formula; system; method; remark; result
bare Cu(111) surface; Nb atom (bonded to 5 F, and to Cu of the surface) of intact adsorbed NbF5, coverage 1.14 × 10¹⁴ cm⁻²; r²SCAN ΔSCF on r²SCAN+rVV10 geometries; "not checked against measurements; less sure for a transition metal in a compound"; "core-level Nb 3d5/2 binding-energy shift (relative to Nb bonded to 5 F in gaseous NbF5, after adding the adsorbate-free surface's work function) -5.06 eV; initial-state part of the Nb 3d5/2 shift (relative to Nb bonded to 5 F in gaseous NbF5, after adding the adsorbate-free surface's work function) -0.27 eV; final-state (screening) part of the Nb 3d5/2 shift (relative to Nb bonded to 5 F in gaseous NbF5, after adding the adsorbate-free surface's work function) -4.79 eV"
amorphous Ga-Zn oxide (Ga:Zn = 1:5); O atom (neighbours Ga at 1.82 Å (which has 4 O), Zn at 1.97 Å (4 O), Zn at 2.04 Å (4 O), Zn at 2.07 Å (4 O)), defect-free, quenched sample 5, 1 eV broadening, energy scale calibrated to ZnO's measured peak; LAK with a full core hole on r²SCAN geometries; "not checked against measurements; a learned potential made the glass"; peak cross-section of the O K-edge absorption (the only peak) 1.18 Mb
the reaction cyclo[C(CH2CH3)CH2CH2CH2CH2]* → cyclo[C(CH2CH3)CH2CH2CH2CH]* + H* on Ir(100); -; optB88-vdW//rev-vdW-DF2; not checked against measurements; reaction energy (each species adsorbed separately) -0.70 eV
B3-type ZnO with cation-site occupancies of 16.7% Li and 16.7% Y; no applied stress, one SQS realization with cell contents Zn32Li8Y8O48; DFT (LDA); not checked against measurements; lattice constant a 4.546 Å
amorphous Ga-Zn oxide (Ga:Zn = 2:1); O atom (neighbours Ga at 1.89 Å (which has 4 O), Ga at 1.90 Å (4 O), Ga at 2.00 Å (5 O)), defect-free, quenched sample 7; HSE06 ΔSCF on r²SCAN geometries; "not checked against measurements; a learned potential made the glass"; core-level O 1s binding-energy shift (relative to its element's mean in the defect-free film) 0.75 eV
2×1-reconstructed Si(100) slab with both atoms of every dimer singly H-terminated; "C atom (in C5H12CuNO; bonded to 3 H and C) of the adsorbed product of the step Si-H* + Cu(dmap)2 → Si-Cu(dmap)* + Hdmap (dmap = 1-dimethylamino-2-propoxo), coverage 0.85 × 10¹⁴ cm⁻²"; HSE06 ΔSCF on r²SCAN+rVV10 geometries; "its lab check passed, but had no case like this; the product may have lower forms"; core-level C 1s binding energy (from the vacuum level of the adsorbate-free surface, calibrated to one measured line) 289.14 eV
amorphous La2O3 on amorphous HfO2; "O atom (bonded to 3 La at 2.26 to 2.56 Å; 2.4 Å from the defect's centre; 5.3 Å into the amorphous La2O3 from the interface) at an O vacancy (charge +1; spin moment 1 μB; 3.5 Å into the amorphous La2O3 from the interface) in a stack"; HSE06 ΔSCF; "atoms' shifts narrowly missed their lab check; one small model of the interface; the mean of any spin-split line"; core-level O 1s binding-energy shift (relative to the mean line inside the amorphous La2O3 without the defect) -0.26 eV
amorphous In-Ga oxide (In:Ga = 3:1); "O atom (bonded to 4 In; 3.11 Å from the defect) at interstitial H (charge +1; as a hydroxyl; nearest metals In at 2.4 Å, In at 2.6 Å, In at 2.6 Å, In at 2.8 Å and In at 2.9 Å)"; DFT-r2SCAN; "not checked against measurements; a learned potential made the glass; without the cell's charged background, about 0.2 eV higher per unit of positive charge; with the core hole its sign may differ"; "initial-state O 1s binding-energy shift (relative to its element's mean in the defect-free film) 0.50 eV; initial-state O 1s binding-energy shift (relative to the same atom without the defect) 0.04 eV"